At the r²SCAN+rVV10 level, the Cl monomer on monolayer WS$_2$ shows a closest S separation at the diffusion saddle point (lowest-barrier hop) of 3.04 Å, a z$_{TS}$ − z$_{top}$(clean) for the lowest-barrier hop of 2.53 Å, an atoms-in-molecules (AIM) charge at the saddle point of the minimum-barrier hop of -0.35 e and a magnitude of the Hirshfeld atomic spin population N↑ − N↓ of the adatom at the easiest hop's saddle point of 0.53 μB. According to r²SCAN+rVV10, an isolated Zn adatom on a 1T-PtS$_2$ monolayer has a closest S separation at the diffusion saddle point (lowest-barrier hop) of 3.00 Å, a z$_{TS}$ − z$_{top}$(clean) for the lowest-barrier hop of 2.40 Å, an atoms-in-molecules (AIM) charge at the saddle point of the minimum-barrier hop of 0.15 e and a magnitude of the Hirshfeld atomic spin population N↑ − N↓ of the adatom at the easiest hop's saddle point of 0.00 μB. According to r²SCAN+rVV10, an isolated Cr adatom on a 1T-SnS$_2$ monolayer (remark: may depend on the cell and k-mesh) has a closest S separation at the diffusion saddle point (lowest-barrier hop) of 2.34 Å, a z$_{TS}$ − z$_{top}$(clean) for the lowest-barrier hop of 0.99 Å, an atoms-in-molecules (AIM) charge at the saddle point of the minimum-barrier hop of 0.96 e and a magnitude of the Hirshfeld atomic spin population N↑ − N↓ of the adatom at the easiest hop's saddle point of 4.18 μB.